Pnma CuSbS₂(001) with a P6₃/mmc WS₂(0001) overlayer was studied in r2SCAN+rVV10, where its separation work equals 0.293 J m⁻², its closest atomic contact across the interface equals 3.38 Å and its interfacial dipole shift equals 0.121 eV.